[r2SCAN ΔSCF on r2SCAN+rVV10 geometries] uncovered (111) face of rhodium, surface Rh atom (bonded to 9 Rh, and to F of the adsorbate; 0.1 Å above the adsorbate-free surface's top heavy atom; one of 3 alike) beside intact adsorbed WF6, coverage 1.01 per nm² (remark: its lab check passed, but had no case like this): Rh 3d5/2 binding energy (referenced to the Fermi level, calibrated to one measured line) = 306.98 eV, binding energy offset of the rhodium 3d5/2 photoemission peak from the substrate's own peak = -0.24 eV, initial-state contribution to the substrate-referenced rhodium 3d5/2 binding-energy shift = -0.28 eV, final-state (screening) contribution to the Rh 3d5/2 binding energy shift from the substrate line = 0.04 eV